First-principles data

Task: estimate the r2SCAN result for a He interstitial in Hf3Al3C5 (P6_3/mmc, No. 194) (remark: in a cell of 66 atoms).
Answer: binding energy of one added He atom -2.12 eV and volume that one added He atom takes up 3.3 Å³